Compound & Space group & System & Method & Remark & Result \\
\hline
ordered Hf0.5Zr0.5O2 & Pc & Co dopant on a Hf site, polar orthorhombic phase, Hf and Zr in alternate (001) planes, charge -3, spin 1, about C1 symmetry, nucleus: Co with 3 O at 2.02 to 2.09 Å, part of the defect and with the most spin & DD-PBE0 on HSE06 geometries & transition-metal guests' couplings missed their lab check; the orbital term is left out, and may be large & one-third of the trace of the ⁵⁹Co hyperfine tensor -217 MHz; ⁵⁹Co dipolar hyperfine term A_dip (A_∥ = A_iso + 2A_dip) 25.1 MHz \\
GaAs & F-43m & ordered alloy with Al on 1 of 8 Ga sites, neutral Ga7AlAs8 cell of symmetry F-43m, in shear on (111) along [11-2], other stresses relaxed & DFT-r2SCAN & on a k-mesh that may miss the band edges & calculated bandgap E_g under 0% shear deformation (lowest empty minus highest filled level, zero when the guest atom adds free electrons or holes) 1.04 eV; calculated bandgap E_g under 1.4% shear deformation (lowest empty minus highest filled level, zero when the guest atom adds free electrons or holes) 0.99 eV; calculated bandgap E_g under 3.5% shear deformation (lowest empty minus highest filled level, zero when the guest atom adds free electrons or holes) 0.92 eV; calculated bandgap E_g under 7% shear deformation (lowest empty minus highest filled level, zero when the guest atom adds free electrons or holes) 0.79 eV; calculated bandgap E_g under 10.5% shear deformation (lowest empty minus highest filled level, zero when the guest atom adds free electrons or holes) 0.67 eV; calculated bandgap E_g under 14% shear deformation (lowest empty minus highest filled level, zero when the guest atom adds free electrons or holes) 0.53 eV \\
monoclinic ZrO2 & P21/c & Au on Zr's site, charge -1, atom: O with 1 Au at 1.96 Å and 2 Zr at 2.05 to 2.22 Å, 2.0 Å from the defect & HSE06 ΔSCF on r²SCAN geometries & such values missed their lab check & ΔE_B(O 1s) relative to the same site in the perfect lattice 0.20 eV; O 1s binding energy minus its site-averaged value in the defect-free lattice -0.05 eV \\
amorphous mixed oxide of indium, gallium and zinc in the atomic proportions 4:1:1 & - & O atom (bonded to 2 In and 1 Ga; to 3 In and 1 Ga without the defect; 2.44 Å from the defect) at an O vacancy (charge 0; the missing O was bonded to 2 In, 1 Ga and 1 Zn; nearest metals Zn at 1.7 Å, Ga at 2.0 Å, In at 2.4 Å, In at 2.6 Å and Ga at 3.2 Å) & DFT-r2SCAN & not checked against measurements; a learned potential made the glass; with the core hole its sign may differ & initial-state chemical shift of the O 1s binding energy from its mean in the defect-free film -0.14 eV; O 1s BE shift (initial state only, same atom, defective minus pristine) -0.40 eV \\